Compound, Case, Method, Remark, Atomic spin population (Voronoi partitioning) [electrons], Local s-channel spin population (PAW-sphere projection) [electrons], N_p↑ − N_p↓ in the atom's PAW sphere [electrons], N_d↑ − N_d↓ in the atom's PAW sphere [electrons]
elemental silicon, "nearest-neighbor Sb(Si)–V(Si) pair, charge 0, spin 1/2, about Cs symmetry, nucleus: Si with 4 Si at 2.36 Å, 5.92 Å from the atom with the most spin", DFT-HSE06, the ground state is unsure, 0.016, 0.001, 0.006, 0.001